Simulation summary

We ran BEEF-vdW on Sc6IrRuPt4 [C2/m] (remark: doubtful: the cells may differ in a second way, such as a distortion that only some of them made, so their differences needn't come from the stated change) and found that its average DOS within approximately ±0.4 eV of the Fermi level is 0.588 states/eV per atom.